Computed values

At the HSE06 (partly with r2SCAN force constants) + T-matrix and Boltzmann transport level, the Au_Zn defect in ZnO (1×10²⁰ cm⁻³ defects in the +1 charge state, Au displaced from the lattice site on relaxation, without phonon–carrier scattering) (remark: the same calculation in r2SCAN missed its lab check on dopants that give free carriers) shows a ⟨τph-def⁻¹⟩ at 1.5 THz (mass difference only) of 8.1 ns⁻¹, a ⟨τph-def⁻¹⟩ at 2 THz (mass difference only) of 68 ns⁻¹, a ⟨τph-def⁻¹⟩ at 3 THz (mass difference only) of 34 ns⁻¹ and a ⟨τph-def⁻¹⟩ at 4 THz (mass difference only) of 29 ns⁻¹.